DFT results

Calculations on GaHgCdCuSe₄ (I4̄, No. 82) with HSE yield a theoretical band gap of 0.9 eV.
With mTASK, we obtain for LiZnCdGaSe4 (I-4) a theoretical band gap of 3.2 eV.
Calculations on Sc5Co4Ga (P4/mmm) (+2.4% uniaxial strain along [100]) with GGA-PBEsol yield a theoretical band gap of 0.0 eV.
Calculations on Sr2LuSbO6 (C2/m) with HSE yield a theoretical band gap of 5.4 eV.
Calculations on Ga₂Mn₂RhIrHf₂ (P4̄m2, No. 115) with GGA-PBEsol yield a theoretical band gap of 0.0 eV.
With r²SCAN, we obtain for Ti2Si5C7 (R3m) (-2.25% biaxial strain in the (0001) plane) a theoretical band gap of 1.0 eV.
With HSE, we obtain for SnGaPt₂Mg₄ (P6̄m2, No. 187) (-0.5% uniaxial strain parallel to [11̄00]) a theoretical band gap of 0.0 eV.
With evGW0@PBEsol, we obtain for HfZn₂Se₄ (I4̄2m, No. 121) a theoretical band gap of 2.6 eV.
Calculations on Al₇Pd₃ (Im3̄m, No. 229) with TM yield a theoretical band gap of 0.0 eV.
Calculations on fluorite-type platinum dialuminide (Fm3̄m, No. 225) with WC yield a theoretical band gap of 0.0 eV. In the lab, it shows a band gap of 0 eV (a metal, no gap).
Calculations on SrSnZnSb2 (Cmc21) with HSE yield a theoretical band gap of 0.0 eV.
With GGA-PBEsol, we obtain for MoVZrN₃ (I4mm, No. 107) a theoretical band gap of 0.0 eV.
With LAK, we obtain for Ru₇V₆ (R3̄m, No. 166) a theoretical band gap of 0.0 eV.
With rVV10, we obtain for NbTe₂ (niobium ditelluride) (P6̄m2, No. 187) a theoretical band gap of 0.0 eV. Measurements on NbTe2 (phase not stated) find a band gap of 0 eV (metallic, no gap).
Calculations on niccolite (nickel arsenide) ((101̄0)-plane biaxial strain: +3%, cell clamped out of plane) with WC yield a theoretical band gap of 0.0 eV. Measurements on unstrained NiAs (niccolite, P63/mmc) find a band gap of 0 eV (metallic, no gap).
Calculations on BaAs (P-6m2) (on the lattice of BaSb) with PBE0 yield a theoretical band gap of 1.2 eV.